r2SCAN+rVV10 run on tetragonal P4mm PbZr0.5Ti0.5O3(001) ferroelectric capacitor with Au(001) electrodes under short-circuit boundary conditions, 16 cation planes thick, ending in (Zr,Ti)O2 below and PbO above, ordered alloy, fcc Au strained to fit the film, abrupt single-domain model, polarized toward the top interface, planes counted from the interface that the polarization points away from (remark: not checked against measurements) finished: mean cation Bader charge in cation plane 13 = 2.47 e, mean cation Bader charge in cation plane 14 = 1.40 e, mean cation Bader charge in cation plane 15 = 2.47 e, mean cation Bader charge in cation plane 16 = 1.15 e